First-principles data

r2SCAN meta-GGA gives a (010) film of SrCaGa2 (about 8 Å thick (on the ordered crystal's own axes), with Ba for the outermost Ca) a D(E) averaged from about 0.2 eV below to about 0.2 eV above E_F of 0.772 states/eV per atom.